Task: estimate the r²SCAN result for ordered YSc0.5In0.25Ga0.25N2 [Cm, monoclinic].
Answer: harmonic average of the effective mass of holes over crystal directions 0.633 m₀

Q: What does rev-vdW-DF2 give for a 2D sheet of antimonselite (Sb2Se3) (1 layer thick)?
A: The harmonic average of the effective mass of holes over crystal directions is 0.611 m₀.

Task: estimate the LDA result for ZnCd2Sn3O6 [Cm, monoclinic].
Answer: harmonic average of the effective mass of holes over crystal directions 0.310 m₀

Task: estimate the PBE result for a sheet of SbGaSe2S.
Answer: harmonic average of the effective mass of holes over crystal directions 0.405 m₀

Task: estimate the PBEsol result for ordered YSc2Al0.5Ga0.5N4 [P1, triclinic].
Answer: harmonic average of the effective mass of holes over crystal directions 0.500 m₀ and energy of mixing ΔE_mix (reference states: YSc2AlN4 and YSc2GaN4, both in space group Cm) 0.836 meV/atom

Task: estimate the PBEsol result for Cs4LiAgV2O8 [Cm, monoclinic] (remark: doubtful).
Answer: harmonic average of the effective mass of holes over crystal directions 7.001 m₀

Task: estimate the LDA result for Mg2TiGeO6 [R3, rhombohedral].
Answer: harmonic average of the effective mass of holes over crystal directions 1.587 m₀ and energy of mixing ΔE_mix (reference states: MgTiO3 and MgGeO3, both in space group R-3) 25.65 meV/atom

Task: estimate the rev-vdW-DF2 result for GeTiO3 [R-3].
Answer: harmonic average of the effective mass of holes over crystal directions 0.623 m₀

Task: estimate the r²SCAN result for Sn3GeSi8 [P1].
Answer: harmonic average of the effective mass of holes over crystal directions 0.162 m₀

Q: What does PBE+D3(BJ) give for ordered AsSbSe0.5STe1.5 [P-1, triclinic] (remark: doubtful: the gap is so narrow that the bands may be inverted)?
A: The harmonic average of the effective mass of holes over crystal directions is 0.190 m₀.

Q: What does PBEsol give for SrHfNb2O8 [Cm, monoclinic] (remark: doubtful)?
A: The harmonic average of the effective mass of holes over crystal directions is 3.402 m₀.

Q: What does PBEsol give for KLaTi2O6 [I-42m] (remark: doubtful)?
A: The harmonic average of the effective mass of holes over crystal directions is 1.156 m₀.